Simulation summary

r²SCAN run on •Si≡(Ge,O,Si) dangling bond near the interface of the HfO2/SiO2/Si0.5Ge0.5(001) stack with the Si0.5Ge0.5 strained to Si, 0.7 Å into the Si0.5Ge0.5 from interface 1, the upper (001) face of Si0.5Ge0.5 against SiO2, total charge 0, reaction: Si• + HF → Si-F + H (remark: one path at one site in one model; the released atom ends up bonded, not free; only H's modes are counted, with one too many at the saddle; not checked against measurements) finished: zero-point energy of the transition state minus that of the reactant state, with hydrogen = -0.113 eV, ZPE correction to Ea,fwd with D in place of H = -0.080 eV, zero-point correction to the reverse barrier with hydrogen = -0.002 eV, zero-point energy correction to the reverse barrier for deuterium = -0.001 eV, ΔZPE of reaction for H = -0.112 eV, zero-point energy contribution to ΔE of reaction, with deuterium = -0.079 eV
RPBE//r²SCAN+rVV10 run on Si(111), with one H on each top Si atom, etch step (*Si)SiHCl2 + HF(g) + H2O(g) → *SiH + H2O(g) + SiHCl2F(g) (HF breaking the last Si-Si back bond, with H2O as the proton's relay), 1.15 nm² cell (remark: not checked against measurements) finished: combined adsorption energy E_ads of both molecules in the pre-reaction complex (negative if favourable) = -0.28 eV, ΔE_rxn with reactants and products at infinite separation = -1.41 eV, energy change on forming the adsorbed products from the separated reactants = -1.25 eV, combined desorption energy of the two volatile products = -0.16 eV
HSE06 run on zinc blende InP (F-43m), barium at the indium position (remark: a charge may not be stable; not checked against measurements) finished: zero-phonon line energy E_ZPL for capture of an electron by the defect with charge 0 = 0.83 eV, reorganization energy for electron capture by the q = 0 defect = 0.37 eV, average phonon energy ⟨ħω⟩ for electron trapping at a defect of charge 0 = 22 meV, classical energy barrier to non-radiative electron capture by the defect in charge state 0 = 0.14 eV, luminescence band maximum for radiative capture of an electron by the defect with charge 0 = 0.45 eV, emission bandwidth at 300 K for electron capture by a center of charge 0 = 0.34 eV
PBE0-D3(BJ) run on the gas-phase reaction Zn(NiPr2)2 → Zn(NiPr2) + NiPr2 finished: Zn-N bond length to the leaving ligand in the reactant = 1.804 angstrom, total Wiberg-Mayer bond index to the leaving ligand = 0.53, relaxed bond force constant k_relaxed for the bond that dissociates = 340 N/m, QTAIM charge of the leaving ligand in the reactant = -0.53 e, electronic dissociation energy with fragments kept at their geometries in the reactant = 314 kJ mol⁻¹
r²SCAN + T-matrix and Boltzmann transport run on bixbyite In2O3 (Ia-3), P on In's site, C2-symmetric In site, charge +2, no free-carrier scattering, 1e20 defects/cm³ (remark: this method missed its lab check on dopants that give free carriers) finished: avg. phonon-defect scattering rate (ΔM only, f = 0.5 THz) = 0.0082 ns⁻¹, avg. phonon-defect scattering rate (ΔM only, f = 1 THz) = 0.12 ns⁻¹, avg. phonon-defect scattering rate (ΔM only, f = 1.5 THz) = 0.58 ns⁻¹, avg. phonon-defect scattering rate (ΔM only, f = 2 THz) = 1.8 ns⁻¹, avg. phonon-defect scattering rate (ΔM only, f = 3 THz) = 8.5 ns⁻¹, avg. phonon-defect scattering rate (ΔM only, f = 4 THz) = 31 ns⁻¹
LDA run on selenium-substituted ZnO in the wurtzite structure at an anion-site concentration of 8.33%, fully relaxed Zn48O44Se4 supercell, single-domain (remark: the same calculation in r2SCAN+rVV10 missed its lab check) finished: piezoelectric modulus d33 = 11.3 pm/V, piezoelectric modulus d31 = -5.8 pm/V, piezoelectric modulus d15 = -13.4 pm/V, effective thin-film piezoelectric constant d33,f, clamped in plane, along c = 5.64 pm/V
DD-PBE0 on HSE06 geometries run on 4H-SiC (P63mc), Cl on C's site next to a vacancy of Si, 4H polytype, charge +1, spin 1, on the hexagonal site of Si and the quasi-cubic site of C, about Cs symmetry, nucleus: Si with 4 C at 1.82 to 1.91 Å, 4.52 Å from the atom with the most spin finished: spin-up minus spin-down electron count in the atom's Voronoi cell = 0.016 electrons
PBEsol run on WSi2 (I4/mmm), randomly placed B atoms on Si sites, 5.8 per 100 lattice sites, or 9% of the Si sites finished: d_min(B–B) = 2.05 angstrom, minimum interatomic distance r_min for B-W pairs = 2.37 angstrom, minimum interatomic distance r_min for B-Si pairs = 2.41 angstrom, d_min(W–W) = 3.02 angstrom, minimum interatomic distance r_min for W-Si pairs = 2.48 angstrom, d_min(Si–Si) = 2.53 angstrom
rev-vdW-DF2 on r²SCAN+rVV10 geometries run on BPSG with an atomic ratio B:P:Si = 3:2:14 (modeled as Si28B6P4O75), one CO2 molecule, deepest energy well in a single cell, centered 2.95 Å from the closest atom of the undisturbed matrix, with a closest contact of 2.94 Å between C and O (remark: not checked against measurements; the glass is a bond-switching model) finished: dissolution energy (referenced to the free gas, negative if favorable) = -0.38 eV
ωB97M-V//ωB97X-D3(BJ) run on gas-phase dissociative ionization e⁻ + SnCl4(OMe2) → SnCl4⁺ + Me2O + 2 e⁻ (remark: not checked against measurements) finished: thermodynamic threshold energy at 0 K = 11.66 eV
transition-state theory on PBE0-D3(BJ) run on gas-phase reaction SiCl4 + H2S → SiCl3(SH) + HCl (remark: not checked against measurements; the barrier from the reactants' complex may be much higher) finished: base-10 logarithm of the per-molecule reaction rate in s⁻¹ at 200 °C and p(co-reactant) = 100 Pa = -12.3, base-10 logarithm of the per-molecule reaction rate in s⁻¹ at 300 °C and p(co-reactant) = 100 Pa = -9.6, base-10 logarithm of the per-molecule reaction rate in s⁻¹ at 400 °C and p(co-reactant) = 100 Pa = -7.7
r²SCAN+rVV10 run on hydrogenated amorphous silicon carbonitride (SiCN:H) with 39% H (modelled as Si36N22C28H54), one He atom (remark: not checked against measurements; the glass is a bond-switching model) finished: dissolution energy at the most favourable site (referenced to the free gas, negative for binding, 5-cell median) = -0.03 eV, incorporation energy with zero-point correction at the most stable site (from the free gas, negative if exothermic, median over 5 cells) = -0.02 eV
PBEsol (partly with r²SCAN force constants) + T-matrix and Boltzmann transport run on BN (F-43m), arsenic at the boron position, defects of charge +2 at 1 × 10²⁰ cm⁻³, no scattering by free electrons or holes (remark: the same calculation in r2SCAN missed its lab check on dopants that give free carriers; the defect's scattering is probably a little low; from a small supercell, whose images affect the defect strongly) finished: κ_lat at 300 K with boundary scattering (L = 20 nm) = 57.5 W/m·K, κ_lat at 300 K with boundary scattering (L = 100 nm) = 138 W/m·K, κ_lat at 300 K with boundary scattering (L = 1000 nm) = 233 W/m·K
r²SCAN run on ordered Hf0.5Zr0.5O2 (Pc), carbon–vacancy complex (C_O–V_O), orthorhombic (polar), alternately stacked (001) planes of Hf and Zr, defect charge +2, first site: O–Hf 2.04–2.14 Å (×2) and O–Zr 2.17 Å (×1), second site: O–Zr 2.03–2.16 Å (×2) and O–Hf 2.13 Å (×1) finished: atoms-in-molecules (AIM) charge of one oxygen atom 3.2 Å from the defect's center = -1.35 e, average net Bader charge of 2 oxygen atoms at a distance of 3.3 Å from the defect centre = -1.35 e, atoms-in-molecules (AIM) charge of one oxygen atom 3.4 Å from the defect's center = -1.33 e, atoms-in-molecules (AIM) charge of one zirconium atom 3.6 Å from the defect's center = 2.64 e, atoms-in-molecules (AIM) charge of one oxygen atom 3.6 Å from the defect's center = -1.33 e, atoms-in-molecules (AIM) charge of one zirconium atom 3.8 Å from the defect's center = 2.63 e
HSE06 on r²SCAN geometries run on amorphous 2:1:3 indium-gallium-zinc oxide, O atom (bonded to 3 In and 1 Ga at 1.85 to 2.39 Å), sample 1, generated by quenching, no defect introduced (remark: such values missed their lab check; a learned potential made the glass) finished: C_Q (e²qQ/h) of ¹⁷O = -3.30 MHz
a collision-limit estimate on PBE0-D3(BJ) run on the gas-phase reaction W(NtBu)2(OiPr)2 → W(NtBu)2(OiPr) + OiPr (remark: not checked against measurements) finished: log₁₀ of the upper-bound high-pressure-limit rate coefficient in s⁻¹ at 200 °C = -25.0, log₁₀ of the upper-bound high-pressure-limit rate coefficient in s⁻¹ at 300 °C = -16.9, log₁₀ of the upper-bound high-pressure-limit rate coefficient in s⁻¹ at 400 °C = -11.2
RPBE on r²SCAN+rVV10 geometries run on one Pt atom on defect-free freestanding single-layer GaS (remark: the same calculation in r2SCAN+rVV10 missed its lab check) finished: −ΔE_ads at the most stable site, relative to the free atom = 4.21 eV, saddle-point energy for permeation relative to the free atom = -1.60 eV
ωB97M-V//ωB97X-D3(BJ) run on gas-phase dissociative ionization e⁻ + AlH3(py) → AlH3 + pyridine⁺ + 2 e⁻, py: pyridine (remark: not checked against measurements) finished: thermodynamic threshold energy at 0 K = 10.36 eV
HSE06 on r²SCAN geometries run on amorphous In-Ga-Zn oxide (In:Ga:Zn = 4:2:3), O atom (bonded to 2 In, 1 Ga and 1 Zn; 3.26 Å from the defect) at an O vacancy (charge 0; the missing O was bonded to 3 In and 1 Zn; nearest metals Zn at 1.8 Å, In at 2.1 Å, In at 2.6 Å, In at 2.7 Å and Ga at 3.1 Å) (remark: such values missed their lab check; a learned potential made the glass) finished: C_Q (e²qQ/h) of ¹⁷O = -3.02 MHz
r²SCAN run on reduced-density amorphous InGaZnO4 (ρ = 5.53 g cm⁻³), O atom (bonded to 3 In and 1 Ga; 3.65 Å from the defect) at an O vacancy (charge 0; the missing O was bonded to 3 In and 1 Ga; nearest metals In at 1.5 Å, Ga at 1.8 Å, In at 2.6 Å, In at 2.7 Å and Ga at 3.2 Å) (remark: such values missed their lab check; a learned potential made the glass; includes a lasting rearrangement of the glass) finished: C_Q (e²qQ/h) of ¹⁷O = 1.40 MHz, asymmetry ηQ of the quadrupole coupling tensor = 0.54
r²SCAN+rVV10 run on wz-GaN with a cation-site Sc concentration of 16.7%, -2% biaxially strained (0001) film, disorder represented by a single Ga40Sc8N48 SQS, concerted polarization flip through the flat-layered hexagonal structure (remark: not checked against measurements) finished: ferroelectric switching barrier = 567.0 meV per formula unit, energy difference between the reversed and initial states at fixed dopant positions = 0.6 meV per formula unit
r²SCAN+rVV10 run on perovskite-type SrTiO3/SrZrO3 superlattice with (111) interfaces, 2/2 periodicity in cation planes, stress-free cell of Pc symmetry (remark: not checked against measurements) finished: effective coordination number (ECN) of titanium = 6, maximum atomic displacement of Ti relative to its ideal position = 0.03 angstrom, mean distance between zirconium and its coordinating neighbours = 2.076 angstrom, shortest nearest-neighbour bond length at Zr sites = 2.058 angstrom, effective coordination number (ECN) of zirconium = 6, maximum atomic displacement of Zr relative to its ideal position = 0.04 angstrom
HSE06 on r²SCAN geometries run on amorphous Ga-Zn oxide (Ga:Zn = 2:1), O atom (bonded to 2 Ga and 1 Zn at 1.81 to 2.04 Å), defect-free, quenched sample 2 (remark: such values missed their lab check; a learned potential made the glass) finished: C_Q (e²qQ/h) of ¹⁷O = 4.12 MHz
PBEsol run on Cu (Fm-3m), kink in the A step (close-packed, with a square microfacet) on the (111) surface, high-index (15 13 23) surface, non-reconstructed, kink separation 11.4 Å, terraces 8.3 Å across, 11-coordinate Cu site (bond cutoff 3.03 Å) finished: outward displacement from the bulk position normal to the vicinal surface = 0.03 angstrom, average relative bond-length change Δd/d_bulk = -0.2 %, occupied d-band center relative to the Fermi level = -2.82 eV
harmonic transition-state theory on rev-vdW-DF2 run on *CH3C(O)CHC(CH2)O → *CH3CCHC(CH2)O + *O over Mo(321) (remark: this method missed its lab check on barriers) finished: log10 of the forward rate coefficient in s⁻¹ at 200 °C = 6.5, log10 of the forward rate coefficient in s⁻¹ at 300 °C = 7.6, log10 of the forward rate coefficient in s⁻¹ at 400 °C = 8.4, log10 kb (s⁻¹ per site, unit coverages) at 300 °C = -4.2
r²SCAN run on amorphous 5:1:6 indium-gallium-zinc oxide, O atom (bonded to 2 In and 2 Zn; 3.47 Å from the defect) at an O vacancy holding two H (charge +2; as one H on metal and a hydroxyl; the missing O was bonded to 1 In, 1 Ga and 1 Zn; nearest metals Zn at 1.7 Å, Ga at 2.0 Å, In at 2.8 Å, Zn at 3.3 Å and Zn at 3.3 Å) (remark: such values missed their lab check; a learned potential made the glass) finished: C_Q (e²qQ/h) of ¹⁷O = 2.62 MHz, asymmetry ηQ of the quadrupole coupling tensor = 0.62
RPBE//r²SCAN+rVV10 run on adatom-bearing Co(0001), reaction Co(CH3COO)2* → Co(CH3COO)2(g) at the added Co atom (originally bonded to 3 Co), 1.31 nm² surface cell (remark: not checked against measurements; another spin state is close in energy) finished: E_des(etch product) = 1.41 eV
LAK on r²SCAN geometries run on amorphous 2:3:1 indium-gallium-zinc oxide, Ga atom (bonded to 4 O; 3.38 Å from the defect) at an O vacancy holding two H (charge 0; as two H on metals; the missing O was bonded to 1 In and 2 Ga; nearest metals Ga at 1.8 Å, In at 2.1 Å, Ga at 2.5 Å, Zn at 3.3 Å and Ga at 3.4 Å) (remark: such values missed their lab check; a learned potential made the glass; the sign means little, as η is near 1) finished: ⁷¹Ga quadrupolar coupling constant C_Q = 10.8 MHz
RPBE//rev-vdW-DF2 run on reaction TaCp(CO)4(g) + 2 SiH3CH3(g) → TaSi2(s) + 7/3 CH3CCH(g) + 4 CO(g) + 23/6 H2(g) (remark: this method missed its lab check, putting depositions too far uphill) finished: electronic contribution to the reaction energy = 6.46 eV, ΔG_rxn (200 °C, each gas at 1 bar) = 1.19 eV, ΔG_rxn (300 °C, each gas at 1 bar) = 0.21 eV, ΔG_rxn (400 °C, each gas at 1 bar) = -0.76 eV
ωB97X-D3(BJ) run on the product complex of the gas-phase ligand exchange MoOCl3 + Al(CH3)3 → MoO(CH3)Cl2 + Al(CH3)2Cl, doublet finished: entropy relative to the separated reactants at 298 K and 1 bar = -192.4 J/(mol K), Cl···Al separation in the additional bonding contact between the reactants = 2.31 angstrom, Mayer bond index of the additional Cl–Al bond joining the two reactants = 0.56, total Hirshfeld charge of the reactant 1 fragment = 0.04 e, net spin population on the first reactant fragment = 0.96
RPBE on r²SCAN+rVV10 geometries run on one Zr adatom on unsupported graphene with a double vacancy whose 4 dangling bonds are each capped by one H (remark: the same calculation in r2SCAN+rVV10 missed its lab check) finished: saddle-point energy for permeation relative to the free atom = -1.56 eV, relative energy of the pass-through transition state (zero: adatom on pristine sheet) = -0.17 eV
transition-state theory on r²SCAN+rVV10 run on β-Si3N4(0001) slab carrying 6.0 OH and 6.0 NH surface groups per nm², reaction N-H* + Hf(OtBu)4 → N-Hf(OtBu)3* + tBuOH (Hf(OtBu)4 = tetrakis(tert-butoxo)hafnium), at a gas pressure of 10 Pa, in a 1.50 nm² simulation cell (remark: this method missed its lab check on sticking probabilities; a higher saddle may lie on the way; the slab has a lower form; with estimated vibrations) finished: log10 of the net rate per site in s⁻¹ at 150 °C, ignoring competing reactions = -13.7, log10 of the net rate per site in s⁻¹ at 250 °C, ignoring competing reactions = -12.4, log10 of the net rate per site in s⁻¹ at 350 °C, ignoring competing reactions = -11.5, log10 of the net rate per site in s⁻¹ at 450 °C, ignoring competing reactions = -10.8